Computed values

formula, symmetry, system, functional, remark, work function [eV]
Ru6Pt, "R-3m, no. 166", "(10-11) face, 9.3 Å thick film", hybrid DFT (HSE06), -, 4.63
CrNiN2, "I-42d, no. 122", "(110) face, 9.1 Å thick film", DFT (LDA), doubtful, 5.37
Y2NiZn, -, "(110) slab, approx. thickness 10 Å, Cu instead of the outermost Y", vdW-DF-cx, -, 3.58
Y2PdGe2, "P4/mbm, no. 127", "(100) face, 6.8 Å thick film", DFT (r2SCAN), -, 3.46
CaVB4, "P6/mmm, no. 191", "(11-20) face, 4.5 Å thick film", BEEF-vdW, -, 3.83
Mo2Rh2Pt5, "C2/m, no. 12", "(100) face, 8.2 Å thick film", DFT (r2SCAN), -, 4.98
Hf2MoPd, "P4/mmm, no. 123", "(110) face, 4.7 Å thick film", DFT-PBEsol, -, 4.18
Y2Pd2In, -, "(100) slab, approx. thickness 8 Å, Cu instead of the outermost Pd", DFT-PBEsol, -, 3.34
NbRu2Al, "P4/mmm, no. 123", "(110) face, 8.7 Å thick film", DFT-PBEsol, -, 4.64
Zr3O, P6322, "(11-20) surface, 14.0 Å film", hybrid DFT (HSE06), -, 3.27
BaPdGa, -, "(110) slab, around 10 Å in thickness, indices relative to the ordered structure's axes", HISS, -, 2.30
Pt2Pd3Zn2, -, "(100) film, about 13 Å thick (on the ordered crystal's own axes)", hybrid DFT (HSE06), -, 4.76